amorphous In-Ga oxide (In:Ga = 3:1), H on metal at an O vacancy holding two H (charge +2); HSE06 on r²SCAN geometries (remark: such values missed their lab check, which had only other elements; a learned potential made the glass; some sites include a lasting rearrangement of the glass); mean magnitude of the ²H quadrupolar coupling constant C_Q over 8 sites 0.057 MHz; lowest absolute value of C_Q(²H) across 8 sites 0.022 MHz; largest ²H NMR quadrupolar coupling magnitude C_Q in a set of 8 sites 0.101 MHz; standard deviation (1σ) of the magnitude of the ²H quadrupolar coupling constant C_Q over 8 sites 0.030 MHz